First-principles data

crystal & system & theory & remark & result \\
\hline
gaseous AuMe3⁻ & doublet, anion of: trimethylgold & ωB97X-D3(BJ) & - & shortest central atom–ligand distance d(Au–C) 2.116 Å; center-to-ligand d$_{max}$(Au–C) 2.236 Å; smallest angle subtended at gold by two bonded carbon atoms 92 deg; widest C–Au–C angle 175 deg \\
Ge(001)-2x1:H & reaction H* + H* → H2(g) (recombinative desorption; both atoms leave one Ge atom) with both atoms from the first of two neighbouring top atoms that aren't dimerised (GeH-H and SnH-H), slab model with a 2.56 nm² lateral cell & transition-state theory on ωB97M-V//r2SCAN+rVV10 & r2SCAN+rVV10 missed its lab check on barriers & common logarithm of the reaction rate constant over the barrier (s⁻¹) at T = 300 °C -1.7; common logarithm of the reaction rate constant over the barrier (s⁻¹) at T = 400 °C 0.6; common logarithm of the reaction rate constant over the barrier (s⁻¹) at T = 500 °C 2.3 \\
the gas-phase ligand exchange GeH4 + Zn(C2H5)2 → GeH3CH2CH3 + ZnH(C2H5) & - & PBE0-D3(BJ)//ωB97X-D3(BJ) & not checked against measurements & enthalpy change from reactants to products at 298 K -10.8 kJ/mol \\
an isolated pair of neutral Xe and Os atoms & lowest electronic state found, relative to the separate atoms & scalar-relativistic CCSD(T) & not checked against measurements & two-body interaction energy at 0.5 Å separation 4359.4 eV; two-body interaction energy at 0.6 Å separation 2429.6 eV; two-body interaction energy at 0.7 Å separation 1407.0 eV; two-body interaction energy at 0.8 Å separation 839.0 eV; two-body interaction energy at 0.9 Å separation 522.2 eV; two-body interaction energy at 1 Å separation 333.9 eV \\
step with initial state cyclo[C(CH2CH3)(O)CCCHCH]* and final state CH3CH2C(C)(O)CHCHC* on Rh (211) & - & harmonic transition-state theory on RPBE//rev-vdW-DF2 & - & log10 of the forward rate constant in s⁻¹ at 200 °C 7.1; log10 of the forward rate constant in s⁻¹ at 300 °C 8.2; log10 of the forward rate constant in s⁻¹ at 400 °C 8.9; log10 of the reverse rate constant in s⁻¹ at 300 °C 3.0 \\
Al$_{2}$O$_{3}$ & primary knock-on oxygen atom, α-Al2O3 structure type, 4 coordinating Al atoms, supercell of 190 atoms at 0 K, momentum imparted along [-0.57 1 -0.43 -0.25], 48° from the vector to a coordinating atom, O atom 4.5 Å ahead lying 1.1 Å off the recoil line & r2SCAN molecular dynamics & this method missed its lab check in oxides & minimum recoil energy to leave any persistent lattice defect 31.1 eV; displacement threshold T$_{d}$ for generating any Frenkel pair 31.1 eV \\
C5H5 adsorbed on the Al/Ni-terminated NiAl(110) surface & slab area 1.64 × 10⁻¹⁴ cm² per cell & RPBE//rev-vdW-DF2 & not checked against measurements; at best metastable in rev-vdW-DF2 & ΔE$_{f}$ per adsorbate at 4.9 nm^-2 vs. CH$_{4}$(g) and H$_{2}$(g), mean 7.90 eV \\
hydroxylated monoclinic ZrO2(-111), with 4.5 bridging OH per nm² & reaction C4H10O3P* + H2 → BuPO3H2 + H* at a full inhibitor layer of butylphosphonic acid (bound by BuPO3H2 + OH* → PC4H10O3* + H2O; 4.5 per nm²), 1.33 nm² cell, gas at 10 Pa & transition-state theory on optB88-vdW//r2SCAN+rVV10 & r2SCAN+rVV10 missed its lab check on layers' densities and losses; an unconfirmed saddle; the reference surface relaxed to a lower form; the saddle may be that of another motion; with estimated vibrations & Arrhenius activation energy at 250 °C, relative to the adsorbed state 2.77 eV; common logarithm of the forward reaction rate coefficient (per second, from the adsorbed state) at 250 °C -16.0; lg of the reactive collision probability at the surface at 250 °C -29.2 \\
Σ3 (110) twist grain boundary in fluorite NiSi2 & - & RPBE & not checked against measurements & σ$_{GB}$ (grain boundary energy) 0.479 J/m^2 \\
a-InGaZnO (In:Ga:Zn = 1:2:1) with one O atom replaced by N & at an O site with original Ga–O bond lengths of 1.82, 1.85 and 2.09 Å & DD-PBE0 & a learned potential made the glass; not checked against measurements, and a related check on crystals missed; one site in one model & incorporation energy of ½N$_{2}$ into the O vacancy (initial charge 0, final charge -1, Fermi energy at the CBM, negative if exothermic) -0.28 eV; incorporation energy of ½N$_{2}$ into the O vacancy (initial charge +2, final charge -1, Fermi energy at the CBM, negative if exothermic) -2.32 eV \\
reaction GeHBr$_{3}$(g) + e⁻ → GeHBr$_{2}$(g) + Br⁻(g) & - & B2GP-PLYP-D3(BJ)//ωB97X-D3(BJ) & not checked against measurements & reaction threshold energy from thermochemistry at 0 K 0.05 eV \\
breakup of the free negative ion RuCl3Br⁻ into RuCl3⁻ and Br fragments & - & ωB97M-V//ωB97X-D3(BJ) & not checked against measurements & energy of dissociation at 0 K 2.15 eV \\